DFT results

A neutral P atom on N's site in GaN (0001) face covered with adsorbed hydrogen (H on three top atoms in four, 1.05 nm² cell) was studied in r2SCAN+rVV10, where its Bader charge of P in the second atomic layer equals -0.99 e and its Bader charge of the P atom in the sixth atomic layer equals -1.11 e.